{"compound": "Er2O2(SO4)", "space_group": "C2/c", "method": "r2SCAN", "G [GPa]": 56, "E [GPa]": 148}
{"compound": "Cu2Zn3Se5", "space_group": "R3m", "method": "r2SCAN", "G [GPa]": 23, "E [GPa]": 63}
{"compound": "HfBeSi", "space_group": "P-6m2", "method": "r2SCAN+rVV10", "G [GPa]": 129, "E [GPa]": 302}
{"compound": "Sr2HgSn", "space_group": "Fm-3m", "method": "r2SCAN", "G [GPa]": 26, "E [GPa]": 61}
{"compound": "ScTiB4", "space_group": "P6/mmm", "method": "r2SCAN", "G [GPa]": 240, "E [GPa]": 530}
{"compound": "Y2TaC2", "space_group": "P-3m1", "method": "r2SCAN+D4", "G [GPa]": 46, "E [GPa]": 122}
{"compound": "ScTiTaMoC4", "space_group": "P63mc", "method": "r2SCAN", "G [GPa]": 199, "E [GPa]": 481}
{"compound": "ZnBe2Se3", "space_group": "Imm2", "method": "r2SCAN", "G [GPa]": 46, "E [GPa]": 114}
{"compound": "Lu2Sc3Ge3", "space_group": "P63/mcm", "method": "PBEsol", "G [GPa]": 62, "E [GPa]": 150}
{"compound": "KNaRuOsO6", "space_group": "P63mc", "method": "r2SCAN+rVV10", "G [GPa]": 48, "E [GPa]": 126}
{"compound": "MgInGaTe2Se2", "space_group": "C2", "method": "r2SCAN", "G [GPa]": 17, "E [GPa]": 42}
{"compound": "beta-BaB4O7", "method": "r2SCAN", "G [GPa]": 127, "E [GPa]": 307}
{"compound": "Bi2Te", "space_group": "P-3m1", "method": "r2SCAN+rVV10", "G [GPa]": 11, "E [GPa]": 30}
{"compound": "Hf2B2N", "space_group": "P-6m2", "method": "r2SCAN", "G [GPa]": 202, "E [GPa]": 482}
{"compound": "CsI2Cl5", "space_group": "P21", "method": "r2SCAN+rVV10", "G [GPa]": 3.1, "E [GPa]": 8.4}
{"compound": "Ca2Pd4Sn3", "space_group": "Cmce", "method": "r2SCAN", "G [GPa]": 28, "E [GPa]": 77}
{"compound": "Be2NiO3", "space_group": "P42/mmc", "method": "r2SCAN", "G [GPa]": 116, "E [GPa]": 297}
{"compound": "CaTi3N4", "space_group": "P63/mmc", "method": "r2SCAN", "G [GPa]": 167, "E [GPa]": 406}
{"compound": "Sm5Mg14Bi5", "space_group": "P4/mmm", "method": "r2SCAN", "G [GPa]": 25, "E [GPa]": 63}
{"compound": "Sc3Os3Ge2B", "space_group": "Pnma", "method": "r2SCAN", "G [GPa]": 73, "E [GPa]": 192}
{"compound": "CoBe5", "space_group": "F-43m", "method": "r2SCAN", "G [GPa]": 146, "E [GPa]": 332}
{"compound": "Li2PdSi", "space_group": "P63/mmc", "method": "r2SCAN", "G [GPa]": 13, "E [GPa]": 37}
{"compound": "Bi2SeS2", "space_group": "Pnma", "method": "r2SCAN", "G [GPa]": 11, "E [GPa]": 28}
{"compound": "ordered Cs0.875Li0.125Pb", "space_group": "C2/c", "method": "r2SCAN+rVV10", "G [GPa]": 6, "E [GPa]": 15}